Computed values

amorphous GaZnO_x (Ga/Zn = 1/1), Ga atom (bonded to 4 O at 1.82 to 1.88 Å) (the lower in coupling of 2 such), defect-free quenched configuration #7 by r2SCAN (remark: such values missed their lab check; a learned potential made the glass) => nuclear quadrupole coupling constant C_Q of ⁷¹Ga -13.5 MHz, quadrupole asymmetry parameter η 0.55
the aqueous cleavage of the Sn-O bond of Sn(OH)3-OZn(OH)(H2O)2 (a cluster model of an oxide of In, Ga, Zn or Sn, such as IGZO or ITO) by acid hydrolysis with H3O⁺, 3 further explicit waters, etchant at 1 mol/L, hydrolysis by PBE0-D3(BJ)/SMD//B3LYP-D4 (remark: this method missed its lab check; the metal has fewer neighbors than in many solids, so may react far more easily than its film; the metal may hold too few waters; ωB97M-V's barriers on metals are below measured ones; forms with a further bridge, which can be much lower, were left out) => ΔG‡ at 25 °C (maximum rise in G from the reactants or any prior minimum) 44.1 kJ mol⁻¹, common logarithm of the transition-state theory (TST) rate per bond per second in 1 molar etchant at 25 °C 5.1
amorphous phase of In-Ga-Zn-O with 5:1:6 cation stoichiometry, O atom (bonded to 3 In and 1 Zn; 2.51 Å from the defect) at an O vacancy (charge +2; the missing O was bonded to 3 In; nearest metals In at 2.1 Å, In at 2.3 Å, In at 2.4 Å, In at 3.0 Å and In at 3.2 Å) by LAK on r2SCAN geometries (remark: such values missed their lab check; a learned potential made the glass) => ¹⁷O quadrupole coupling constant (C_Q) 1.93 MHz
MgAl2O4 (Fd-3m, no. 227), spinel, uniaxial-stress tension along [110] by r2SCAN => lateral strain in the [001] direction at 1% elongation -0.6 %, lateral strain in the [001] direction at 2.5% elongation -1.5 %, lateral strain in the [001] direction at 5% elongation -3.2 %, lateral strain in the [001] direction at 7.5% elongation -5.0 %, lateral strain in the [001] direction at 10% elongation -6.9 %, lateral strain in the [001] direction at 12.5% elongation -9.2 %